Ba5La3Sb6 [Pc]
functional: r2SCAN+rVV10
shear modulus: 22 GPa
modulus of elasticity in tension: 55 GPa

CsKAgNbS4 [C2/c], no spin
functional: r2SCAN+rVV10
calculated E_g^dir: 2.53 eV

K4W3Mo3O20 [#11]
functional: r2SCAN+U+rVV10
total magnetic moment per atom: 0.00 μB/atom

Ca36SnN12Te17 [#5]
functional: DFT (r2SCAN)
mass per unit volume: 3.92 g/cc
ΔE vs. competing phases: 22 meV/atom
cohesive energy per atom: 4.14 eV atom⁻¹

Li3NiFeSc3O8 [#21]
functional: r2SCAN+U
maximum local moment m_max: 3.46 μB
magnetisation μ_0M: 0.00 T
energy gain of the FM state over the most stable alternative spin configuration: -33 meV per magnetic atom

Mg7AlSbTe7 [Pmm2]
functional: a search for surface states (r2SCAN+rVV10)
remark: may differ on a face or cut of like energy
calculated total in-gap energy width of surface states: 0.15 eV
calculated extent of occupied surface states into the band gap: 0.15 eV
calculated in-gap extent of unoccupied surface states below the bulk CBM: 0.00 eV

LiAu3Ti2O6 [#12]
functional: DFT (r2SCAN)
total magnetic moment per atom: 0.00 μB/atom

Sr2LaPt2(10-11) [#148]
functional: RPBE
DFT-RPBE adsorption energy E_ads of N: -0.46 eV

Rb3Ba10Cu2Nb15O50 [#10]
functional: DFT (r2SCAN)
formation energy from the elements: -2.96 eV atom⁻¹

CsSbS6 [#31]
functional: r2SCAN+rVV10
remark: with most of the surface rearranged
particle flatness (Wulff model): 1.47

MgSi2O5 [Pbcn]
functional: r2SCAN, of the electrons alone, at long wavelengths
refractive index: 1.580
birefringence Δn: 0.014

In2O3 [Pnma]
functional: DD-RSH-CAM
calculated electronic band gap from the dielectric-dependent range-separated hybrid DD-RSH-CAM: 2.23 eV
experiment: In2O3 (bixbyite): band gap = 2.9 eV (direct, dipole-forbidden)

Cd15Zn16AlPTe31 [#8]
functional: DFT (r2SCAN)
formation energy from the elements: -0.54 eV atom⁻¹

Li2MgSn2Se4(10-14) [#160]
functional: r2SCAN+rVV10
surface energy: 0.40 J m⁻²

BaHgSe2(120) [#26]
functional: the study of adsorption in HSE06 (starting from r2SCAN+rVV10's structures)
HSE06 adsorption energy of O: 1.65 eV
HSE06 adsorption energy of S: 0.43 eV
oxygen adsorption energy minus sulfur adsorption energy with the HSE06 hybrid functional: 1.22 eV

Co16Al15B [#12]
functional: DFT (r2SCAN)
maximum local moment m_max: 0.62 μB
magnetisation μ_0M: 0.00 T
absolute value of the spin polarization at E_F: 0.00 %